First-principles data

| crystal | system | method | mean bond length d_N–Ga from the defect N to its 3 nearest Ga atoms (64-atom host supercell, 1×1×1 k-mesh) [angstrom] |
|---|---|---|---|
| zinc-blende gallium arsenide | nitrogen-zinc pair (NAs–ZnGa), charge state -1, C_3v symmetry | RPBE at r2SCAN's lattice | 2.036 |